Simulation summary

Task: estimate the DFT-PBEsol result for Ni4WTi5 (P4/mmm).
Answer: D_calc 8.036 g/cm^3, average nearest-neighbor distance ⟨dNN⟩ 2.598 Å, cell parameter a 3.090 Å, lattice constant c 14.24 Å and average distance from the Ni site to its 8 nearest neighbors 2.595 Å

Task: estimate the DFT (r2SCAN) result for B3AlP3As (Pmm2).
Answer: D_calc 3.346 g/cm^3, average nearest-neighbor distance ⟨dNN⟩ 2.053 Å, cell parameter a 3.365 Å, b-axis lattice constant 3.380 Å, lattice constant c 9.917 Å and average distance from the B site to its 4 nearest neighbors 2.024 Å

Q: What does rev-vdW-DF2 give for Ga5H9 (I4mm)?
A: The D_calc is 2.584 g/cm^3, the average nearest-neighbor distance ⟨dNN⟩ is 1.608 Å and the mean first-shell distance ⟨R⟩ for the Ga site is 1.540 Å.

Q: What does DFT (r2SCAN) give for Mo2Hf2C3 (R-3m)?
A: The D_calc is 10.94 g/cm^3, the average nearest-neighbor distance ⟨dNN⟩ is 2.193 Å, the cell parameter a is 3.160 Å, the lattice constant c is 30.79 Å and the average distance from the Hf site to its 3 nearest neighbors is 2.208 Å.